Q: What does HSE give for an antimony-for-molybdenum substitution (next to 4 S and 2 Se) in Ta$_2$Mo$_3$S$_5$Se$_5$ [P1] (sublattice concentration 1/6)?
A: The average DOS within approximately ±0.4 eV of the Fermi level is 0.246 states/eV per atom.

Q: What does HSE give for the thulium hydride TmH$_3$ [P6$_3$/mmc]?
A: The average DOS within approximately ±0.4 eV of the Fermi level is 0.013 states/eV per atom and the largest local spin magnetic moment μ$_{spin}$ is 1.954 Bohr magnetons.

Q: What does HSE06+D3(BJ) give for a neutral Bi vacancy (site 1 of 2) in InBi4Se7 [P-3m1] (36-atom cell) (remark: doubtful: the average over energy may be far from the value at the Fermi level itself, and can even change the other way)?
A: The average DOS within approximately ±0.4 eV of the Fermi level is 0.041 states/eV per atom.

Task: estimate the r²SCAN+rVV10 result for a niobium-for-iron substitution in L12 Ni$_3$Fe (sublattice concentration 1/8).
Answer: average DOS within approximately ±0.4 eV of the Fermi level 0.593 states/eV per atom, spin polarization ratio near the Fermi energy -52.84 %, total magnetization of the cell 37.69 Bohr magnetons and largest local spin magnetic moment μ$_{spin}$ 3.293 Bohr magnetons

Task: estimate the AM05 result for a neutral vacant scandium site (10-fold site) in scandium silicide Sc$_3$Si$_5$ [P1] (32-atom host supercell).
Answer: average DOS within approximately ±0.4 eV of the Fermi level 0.369 states/eV per atom

Task: estimate the OFR2 result for CaRh$_2$GeP [I4mm].
Answer: average DOS within approximately ±0.4 eV of the Fermi level 0.497 states/eV per atom

Q: What does GGA-PBEsol give for PtPd3As [C2/m]?
A: The average DOS within approximately ±0.4 eV of the Fermi level is 0.510 states/eV per atom.

Q: What does r²SCAN give for a cadmium-for-silver substitution in intermetallic Au$_2$Ag [Fddd] (sublattice concentration 1/8)?
A: The average DOS within approximately ±0.4 eV of the Fermi level is 0.279 states/eV per atom.

Task: estimate the r²SCAN result for Y7Pd2S2 [Imm2].
Answer: average DOS within approximately ±0.4 eV of the Fermi level 0.833 states/eV per atom

Task: estimate the HSE result for Cd substituting for Cu (next to 8 Al and 3 Ni) in Ni2Cu4Al9 [P-3m1] (1 in 12).
Answer: average DOS within approximately ±0.4 eV of the Fermi level 0.190 states/eV per atom

Task: estimate the mTASK result for a neutral zirconium self-interstitial in intermetallic Zr$_3$Ti$_2$Pt$_3$ [P6$_3$/mcm] (32-atom host supercell).
Answer: average DOS within approximately ±0.4 eV of the Fermi level 0.791 states/eV per atom

Task: estimate the r²SCAN+rVV10 result for Ti2RuCoSi2 [Pmn21].
Answer: average DOS within approximately ±0.4 eV of the Fermi level 0.624 states/eV per atom

Task: estimate the GGA-PBEsol result for a phosphorus-for-silicon substitution (site 7 of 7) in SiC [Cm] (x_P = 7.14%).
Answer: average DOS within approximately ±0.4 eV of the Fermi level 0.114 states/eV per atom

Task: estimate the HSE result for a tantalum-for-tungsten substitution in intermetallic TiNbWAl$_5$ [P4/mmm] (sublattice concentration 1/4).
Answer: average DOS within approximately ±0.4 eV of the Fermi level 0.354 states/eV per atom

Task: estimate the mBEEF result for a neutral N vacancy in Ca3GaN [Pm-3m] (35-atom cell).
Answer: average DOS within approximately ±0.4 eV of the Fermi level 0.654 states/eV per atom

Q: What does GGA-PBEsol give for a lead-for-molybdenum substitution in intermetallic MoPt$_2$ [Cmcm] (sublattice concentration 1/12)?
A: The average DOS within approximately ±0.4 eV of the Fermi level is 0.606 states/eV per atom.

Q: What does GGA-PBEsol give for the zirconium oxide ZrO [C2/m] (remark: doubtful: the average over energy may be far from the value at the Fermi level itself, and can even change the other way)?
A: The average DOS within approximately ±0.4 eV of the Fermi level is 0.390 states/eV per atom.

Q: What does HSE give for a titanium-for-zirconium substitution (14-fold site) in zirconium aluminum nitride Zr$_3$AlN [Cmcm] (sublattice concentration 1/18)?
A: The average DOS within approximately ±0.4 eV of the Fermi level is 0.432 states/eV per atom.

Task: estimate the SCAN result for a chlorine-for-selenium substitution in lanthanum palladium selenide LaPd$_4$Se$_2$ [P4$_2$/mnm] (sublattice concentration 1/8).
Answer: average DOS within approximately ±0.4 eV of the Fermi level 0.380 states/eV per atom

Q: What does PBEsol+U give for the palladium copper boride Pd$_5$Cu$_5$B$_2$ [F$\bar{4}$3m]?
A: The average DOS within approximately ±0.4 eV of the Fermi level is 0.282 states/eV per atom.

Task: estimate the r²SCAN+D3(BJ)-ATM result for intermetallic Ca$_2$YCu$_2$ [P4/mbm].
Answer: average DOS within approximately ±0.4 eV of the Fermi level 0.680 states/eV per atom

Task: estimate the DFT-LDA result for a neutral gallium self-interstitial in intermetallic Pd$_6$Ga$_8$Al [R$\bar{3}$] (30-atom host supercell).
Answer: average DOS within approximately ±0.4 eV of the Fermi level 0.259 states/eV per atom

Q: What does GGA-PBEsol give for a ruthenium-for-titanium substitution in α-TiAu (sublattice concentration 1/16)?
A: The average DOS within approximately ±0.4 eV of the Fermi level is 0.661 states/eV per atom.

Q: What does GGA-PBEsol give for a ruthenium-for-iron substitution (6-fold site) in intermetallic La$_2$Fe$_3$ [P$\bar{3}$m1] (sublattice concentration 1/18)?
A: The average DOS within approximately ±0.4 eV of the Fermi level is 1.249 states/eV per atom, the spin polarization ratio near the Fermi energy is -0.47 %, the total magnetization of the cell is 22.23 Bohr magnetons and the largest local spin magnetic moment μ$_{spin}$ is 1.705 Bohr magnetons.